According to r2SCAN+rVV10//rev-vdW-DF2, Al-precovered Mo(110) (14.3 Al per nm²) with adsorbed MoCl4 (1.12 nm² of surface per periodic cell) (remark: the same calculation in rev-vdW-DF2 missed its lab check on clean surfaces; it may split as it lands) has an adsorption energy (negative if bound) of -3.78 eV.